Simulation summary

compound	case	method	remark	Bader charge of the attacked W [e]	Bader charge of the leaving O [e]
a-WO$_{3}$	reaction W-O + H2S → W-SH + H-O of one molecule with one W-O bond, for one 1.81 Å bond taken as typical, leaving O linking 2 W at 124°, attacked W 4-fold coordinated by O, before uptake of the gas molecule	r²SCAN+rVV10	a learned potential made the glass; its cells are open ones, with large voids	2.90	-1.08